Calculated properties

| compound | case | method | remark | dTS(Al-C), breaking bond [Å] | TS imaginary mode frequency with a frozen slab (absolute value) [cm⁻¹] | transition-state net Bader charge of the adsorbate [e] | ZPE(TS) − ZPE(reactant state) [eV] |
|---|---|---|---|---|---|---|---|
| elementary step AlH(CH3)I* → AlHI* + CH3* on Al3Sc(111) with mixed Al/Sc termination | - | rev-vdW-DF2 | - | 2.36 | 161 | -1.07 | -0.03 |
| reaction Al(CH3)2(Cp)* → Al(CH3)2* + (Cp)* on Al-terminated RuAl(100) | - | rev-vdW-DF2 | - | 2.61 | 159 | -0.86 | -0.01 |
| elementary step Al(CH3)ClF* → AlClF* + CH3* on IrAl(110) with mixed Al/Ir termination | - | rev-vdW-DF2 | an earlier saddle may be higher | 2.89 | 23 | 0.33 | 0.01 |
| the reaction Al(CH3CH(CH2)CH3)* → Al* + CH3CH(CH2)CH3* on Al/Co-terminated CoAl(110) | - | rev-vdW-DF2 | - | 2.51 | 80 | 0.50 | -0.06 |
| the reaction Al(C2H5)(EtCp)* → Al(C2H5)* + (EtCp)* on Al/Ni-terminated NiAl(110) | - | rev-vdW-DF2 | - | 3.29 | 57 | 0.36 | -0.02 |
| Al(CH3)F2(a) → AlF2(a) + CH3(a) at the Al-terminated Al3Ta(110) surface | - | rev-vdW-DF2 | - | 3.13 | 54 | -1.20 | -0.02 |
| surface reaction Al(CH3)3(ads) → Al(CH3)2(ads) + CH3(ads) on Ru(0001) at an initial CH3 coverage of 5.9 nm⁻² | 1.02 nm² of surface per periodic cell | rev-vdW-DF2 | the layer rearranges into a higher form than its reference, and a lower one may exist | 3.44 | 69 | 0.31 | -0.07 |
| *Al(CH3)3 decomposition to *Al(CH3)2 + *CH3 over the Al-terminated (001) facet of θ-phase CuAl2 with acetylacetonate (acac) preadsorbed at 1.6 nm⁻² | 1.83 nm² cell, acac: acetylacetonate | rev-vdW-DF2 | - | 2.77 | 10 | -0.34 | 0.01 |